- β-Ga2O3 (space group C2/m), Pt on Ga's site, charge +1, on the Ga site with 6 O at 1.94 to 2.07 Å, atom: Ga with 6 O at 1.91 to 2.13 Å, 3.1 Å from the defect: r2SCAN ΔSCF (remark: such values missed their lab check, which had only other elements) Ga 2p core-level shift relative to the same site in the perfect crystal 0.42 eV, ΔE<sub>B</sub>(Ga 2p) relative to the perfect-crystal Ga site average 0.37 eV, initial-state contribution to the Ga 2p core-level shift relative to the same site in the perfect crystal 0.46 eV, core-hole screening component of the gallium 2p XPS chemical shift vs. the same crystallographic site in the defect-free crystal -0.04 eV
- amorphous In-Ga-O with In:Ga = 1:1, Ga atom (with a share of the trapped electrons; neighbours O at 1.87, 1.89 and 1.89 Å; nearest metal Ga at 2.40 Å; 3.89 Å from the defect) at interstitial H (charge -1; as a hydroxyl; nearest metals Ga at 2.6 Å, In at 2.6 Å, In at 2.6 Å, Ga at 3.1 Å and In at 3.2 Å): LAK ΔSCF on r2SCAN geometries (remark: not checked against measurements; a learned potential made the glass; it may ionize in a larger cell; metals trap two of the electrons, and in HSE06 such forms are almost never as stable as charge +1; includes a lasting rearrangement of the glass; without the cell's charged background, about 0.2 eV higher per unit of positive charge) Ga 2p core-level shift (CLS) from the mean Ga binding energy in the pristine film -1.04 eV
- amorphous InGaZnO_x (In/Ga/Zn molar ratio 1/1/2), Ga atom (with a share of the trapped electrons; neighbours O at 1.82, 1.87 and 1.91 Å; nearest metal Ga at 2.54 Å; 1.75 Å from the defect) at an O vacancy (charge 0; the missing O was bonded to 2 Ga and 1 Zn; nearest metals Ga at 1.5 Å, Ga at 1.7 Å, Zn at 2.0 Å, Zn at 3.5 Å and Ga at 3.6 Å): HSE06 ΔSCF on r2SCAN geometries (remark: not checked against measurements; a learned potential made the glass) Ga 2p core-level shift (CLS) from the mean Ga binding energy in the pristine film -0.44 eV
- amorphous InGaZnO_x (In/Ga/Zn molar ratio 3/2/1), Ga atom (with a share of the trapped electrons; neighbours O at 1.88, 1.90 and 1.94 Å; H at 1.96 Å; nearest metal In at 2.74 Å; 1.61 Å from the defect) at an O vacancy holding one H (charge -1; as H on metal; the missing O was bonded to 2 In and 2 Ga; nearest metals Ga at 1.6 Å, In at 2.1 Å, Ga at 2.2 Å, In at 2.8 Å and Zn at 3.4 Å): r2SCAN ΔSCF (remark: not checked against measurements; a learned potential made the glass; it may ionize in a larger cell; metals trap two of the electrons, and in HSE06 such forms are almost never as stable as charge +1; without the cell's charged background, about 0.2 eV higher per unit of positive charge) Ga 2p core-level shift (CLS) from the mean Ga binding energy in the pristine film -0.43 eV